Calculated properties

CdO2Rb2 (space group #139) | MACE-MPA-0 (machine-learned potential) | V/N: 26.3 Å^3/atom
ZnY2GeO6 (space group R-3) | r2SCAN+rVV10 | V/N: 11.0 Å^3/atom